Computed values

YScTa2O8 in P2, +0.75% biaxial strain in the (010) plane; DFT (PBEsol); strain energy per atom: 1.279 meV atom⁻¹; direction-averaged in-plane stress σip (positive for tension): 2.425 GPa
anatase TiO2 in No. 141, under biaxial strain of +3% in the (001) plane; DFT (PBE); strain energy per atom: 17.19 meV atom⁻¹; direction-averaged in-plane stress σip (positive for tension): 7.930 GPa
gallium indium aluminum nitride (Ga2InAl2N5) in No. 160, under biaxial strain of +1% in the (0001) plane; SevenNet-l3i5 (machine-learned potential); strain energy per atom: 2.975 meV atom⁻¹; direction-averaged in-plane stress σip (positive for tension): 4.742 GPa
scandium gallium nitride (Sc2GaN3) in No. 164, under biaxial strain of +1% in the (0001) plane; DFT (PBE); strain energy per atom: 3.007 meV atom⁻¹; direction-averaged in-plane stress σip (positive for tension): 4.596 GPa
Ge5SiN8 in No. 6, -0.5% [010] uniaxial strain; DFT (PBEsol); strain energy per atom: 0.381 meV atom⁻¹; uniaxial stress (tension positive): -1.968 GPa
β-Cu2HgI4, +2.4% [110] uniaxial strain; PET-MAD-S 1.6+D3(BJ) (machine-learned potential); strain energy per atom: 1.958 meV atom⁻¹; uniaxial stress (tension positive): 0.792 GPa
marcasite-type FeSe2 in Pnnm, -1.5% uniaxial strain along [001]; MACE-MPA-0 (machine-learned potential); strain energy per atom: 1.319 meV atom⁻¹; uniaxial stress (tension positive): -1.683 GPa
ScAl3O6 in R3, -0.5% biaxial strain in the (0001) plane; MACE-MPA-0 (machine-learned potential); strain energy per atom: 0.700 meV atom⁻¹; direction-averaged in-plane stress σip (positive for tension): -2.414 GPa
NaCl-type SnSe, under biaxial strain of +0.8% in the (001) plane; SevenNet-l3i5 (machine-learned potential); strain energy per atom: 1.312 meV atom⁻¹; direction-averaged in-plane stress σip (positive for tension): 0.927 GPa
intermetallic FePtNi6 in No. 25, under biaxial strain of +2% in the (010) plane; EAM (force field); strain energy per atom: 7.988 meV atom⁻¹; direction-averaged in-plane stress σip (positive for tension): 5.716 GPa
Li2Ag3In3 in Cm, +1.5% biaxial strain in the (001) plane; PBE+D3(BJ); strain energy per atom: 2.715 meV atom⁻¹; direction-averaged in-plane stress σip (positive for tension): 1.613 GPa
tungsten molybdenum sulfide (W3MoS8) in No. 25, under biaxial strain of -1% in the (010) plane; PET-OMat-S+D3(BJ) (machine-learned potential); strain energy per atom: 2.945 meV atom⁻¹; direction-averaged in-plane stress σip (positive for tension): -2.741 GPa
BiSbGa2Te6, two-dimensional structure, +3% in-plane biaxial strain; DFT (PBE); strain energy per atom: 9.924 meV atom⁻¹; mean normal membrane stress (tension positive): 1.691 N/m
indium gallium aluminum nitride (InGa3AlN5) in No. 8, +3% [100] uniaxial strain; GFN1-xTB (tight binding); strain energy per atom: 5.280 meV atom⁻¹; uniaxial stress (tension positive): 4.145 GPa
SO6I2 in No. 15, +1.5% shear, axes [010] and [100]; PET-OMat-S+D3(BJ) (machine-learned potential); strain energy per atom: 0.460 meV atom⁻¹; τ_shear: 0.581 GPa
cubic AlSb, -2.4% [110] uniaxial strain; DFT (PBEsol); strain energy per atom: 4.227 meV atom⁻¹; uniaxial stress (tension positive): -1.954 GPa
GeSi3O8 in No. 12, under biaxial strain of -1% in the (100) plane; PET-MAD-S 1.6 (machine-learned potential); strain energy per atom: 2.786 meV atom⁻¹; direction-averaged in-plane stress σip (positive for tension): -5.562 GPa
InGa2AlSb4 in R3m, +1% biaxial strain in the (11-20) plane; PET-OMAD-S (machine-learned potential); strain energy per atom: 1.813 meV atom⁻¹; direction-averaged in-plane stress σip (positive for tension): 0.945 GPa
SiGe in Ama2, -2% uniaxial strain along [010]; GFN1-xTB (tight binding); strain energy per atom: 2.208 meV atom⁻¹; uniaxial stress (tension positive): -1.495 GPa
intermetallic LaRh3Ga2 in No. 191, under biaxial strain of -1% in the (0001) plane; MACE-MPA-0 (machine-learned potential); strain energy per atom: 2.586 meV atom⁻¹; direction-averaged in-plane stress σip (positive for tension): -2.363 GPa
SnSi3C2Ge2 in No. 6, under biaxial strain of -1.6% in the (010) plane; SevenNet-0 (machine-learned potential); strain energy per atom: 4.695 meV atom⁻¹; direction-averaged in-plane stress σip (positive for tension): -2.855 GPa
HfZrS2Se2 in No. 8, +2.25% [001] uniaxial strain; PET-MAD-S 1.6+D3(BJ) (machine-learned potential); strain energy per atom: 4.315 meV atom⁻¹; uniaxial stress (tension positive): 2.585 GPa
TiCu in P4/nmm, -4.5% biaxial strain in the (001) plane; PET-MAD-S 1.6 (machine-learned potential); strain energy per atom: 29.12 meV atom⁻¹; direction-averaged in-plane stress σip (positive for tension): -6.427 GPa
lithium carbide (LiC) in No. 71, under biaxial strain of +4.5% in the (001) plane; DFT (PBEsol); strain energy per atom: 15.25 meV atom⁻¹; direction-averaged in-plane stress σip (positive for tension): 4.918 GPa